Calculated properties

| Formula | Space group | Case | Method | Remark | Result |
|---|---|---|---|---|---|
| HgCd₄SeTe₄ | I-4, tetragonal | P_{Te} center, sublattice concentration 1/12 | GGA-PBEsol | - | substitution energy 1.35 eV |
| CoTiGeSi | Pmn2₁, orthorhombic | (100) face, 3.8 Å thick layer | GGA-PBEsol | - | surface energy 1.63 J/m2 |
| Na2Li2NpO5 | Cm | - | GGA-PBEsol | - | lattice constant a 10.06 Å; lattice constant b 4.487 Å; lattice constant c 7.124 Å; density 5.415 g/cm³; mean distance to the nearest neighbour 2.069 Å; β of the conventional cell 134.1 ° |
| Cu₂PuSi₂ | I4/mmm, tetragonal | - | GGA-PBEsol | not the ground state | net moment 1.01 μB/atom |
| SnPb₂S₂Te | P-3m1, trigonal | (11-20) face, 8.5 Å thick layer | PET-MAD-S 1.6 (machine-learned potential) | - | surface energy 0.17 J/m2 |
| Y6LuGaO | F-43m | - | GGA-PBEsol | - | volume 25.0 Å³/atom |
| LaSeCl | Pnma, orthorhombic | (100) face, 11.3 Å thick layer | LDA | doubtful: it includes the strain energy of another functional's geometry | surface energy 0.90 J/m2 |
| CrAg₂O₂ | P-3m1, trigonal | (10-10) face, 7.6 Å thick layer | PBEsol+U | - | density of states within about 0.2 eV of the Fermi level 0.260 states/eV per atom; spin polarisation near the Fermi level 56.87 %; largest spin moment on one atom 2.934 μB |